Q: What does GGA-PBEsol give for a neutral Y vacancy (site 1 of 2) in Y2Sc3InN6 (space group Pmm2) (24-atom cell, from the pure elements) (remark: doubtful)?
A: The E_form is 9.29 eV.